Calculated properties

Calculations on CuZnHgBSe4 (I-4) with DFT-PBEsol yield a calculated min. direct gap of 0.291 eV. With r2SCAN+rVV10, we obtain for FeNiPd7 (Fmm2) a cell volume per atom of 14.1 Å^3/atom. Calculations on Zr2AuZn (P4mm) with DFT-PBEsol yield an elastic stiffness c13 of 112.0 GPa, an elastic stiffness c33 of 165.4 GPa, an elastic stiffness c44 of 57.45 GPa, a direction-averaged ωp of 3.808 eV, an ab-plane unscreened plasma frequency of 4.328 eV and an intraband plasma frequency ωp (E ∥ c) of 2.458 eV. With PET-OMat-S (machine-learned potential), we obtain for Cs2SeCl4Br2 (I4/mmm) (-1.5% (001) biaxial strain) a strain energy Es of 0.825 meV atom⁻¹ and an average in-plane stress (σxx + σyy)/2 (tensile > 0) of -0.255 GPa. With DFT-PBEsol, we obtain for ZrTiAg (I4mm) (-1% uniaxial strain along [100]) (remark: without LO-TO splitting) a highest phonon wavenumber at q = 0 (without LO–TO splitting) of 247 cm^-1. Calculations on LiBeP (P-6m2) with RPA@r2SCAN yield a ΔHf of -0.59 eV per atom. With DFT-PBEsol, we obtain for Rb2Li2ZrTe4 (C222) a static dielectric constant of 9.4. With DFT-PBEsol, we obtain for SnPd2Cu (Fm-3m) a cell volume per atom of 15.1 Å^3/atom.